Simulation summary

Ca2Zn3Ge [Fmmm] by r2SCAN meta-GGA -> interband ε2 at 0.5 eV 31, interband ε2 at 0.75 eV 43, interband ε2 at 1 eV 37, interband ε2 at 1.25 eV 30, interband ε2 at 1.5 eV 25, interband ε2 at 2 eV 19
Rh5CuZn2B2 [P4/mbm] by r2SCAN meta-GGA -> density of states at the Fermi energy 0.38 per eV per atom
Zr3Fe [Immm] by r2SCAN meta-GGA -> calculated VBM–CBM gap 0.00 eV
LaPd6Sb3 [P1] by r2SCAN meta-GGA -> plasma energy 2.81 eV, root-mean-square Fermi velocity 3.59 ×10⁵ m/s, ρ0 × λ 23.9 ×10⁻¹⁶ Ω m², min. plasma freq. 2.40 eV, maximum plasma frequency 3.22 eV, ρλ product along the best axis 18.7 ×10⁻¹⁶ Ω m²
YPt2AlSi [P4/nmm] by r2SCAN meta-GGA -> C11 204 GPa, C12 104 GPa, C13 139 GPa, C33 219 GPa, C44 63.9 GPa, C66 10.5 GPa
LaNi2Al10 [Cmcm] by r2SCAN meta-GGA -> NN Ni–Al separation 2.56 Å, first-neighbor distance r(Al–Al) 2.61 Å, NN La–Al separation 3.17 Å
Ba2Ir2InSn3 [Cm] by r2SCAN meta-GGA -> avg. Bader charge (Ba) 1.24 e, avg. Bader charge (Ir) -1.42 e, avg. Bader charge (In) 0.12 e, avg. Bader charge (Sn) 0.08 e
Sr2UTiS6 [C2/m] by HSE06 hybrid DFT -> calculated VBM–CBM gap 0.92 eV
Mg5Pt4Sn [P4/mmm] by r2SCAN meta-GGA -> L* (CIELAB colour) 88, CIELAB a* -1, color parameter b* 5, CIELAB chroma C* 5
RbAu(IO3)4 [C2] by r2SCAN meta-GGA -> formation enthalpy -0.46 eV per atom
Tl2ZnVF6 [Fm-3m] by r2SCAN+U -> net spin moment 0.30 μB per atom
(NO2)OsF6 [Cmmm] by r2SCAN+rVV10 shifted to the HSE06 gap -> n (E ∥ a, λ = 589 nm) 1.58, nb(589 nm) 1.84, c-axis refractive index at 589 nm 1.61